First-principles data

crystal  symmetry  method  lowest zone-centre optic mode frequency (negative when imaginary) [1/cm]
ordered In0.5Ga0.5As0.25Sb0.75  Pmm2, no. 25  DFT (PBEsol)  37.20